First-principles data

| Compound | Space group | Method | Remark | Result |
|---|---|---|---|---|
| RbSiH3 | P2_1/m | N12 | - | direction-averaged optical dielectric constant 3.378; zero-frequency electronic refractive index (directional average) 1.838 |
| SnB2O3F2 | P31m | HSE06 | doubtful: it includes the strain energy of another functional's geometry | E_f -2.45 eV per atom |
| Hf3TiN3 | R3m | optB86b-vdW | - | average DOS within approximately ±0.2 eV of the Fermi level 0.682 states/eV per atom |
| MgZn6Se5Te2 | R3m | MACE-MPA-0 (machine-learned potential) | without LO-TO splitting | maximum zone-center phonon frequency (no LO-TO splitting) 310 cm⁻¹ |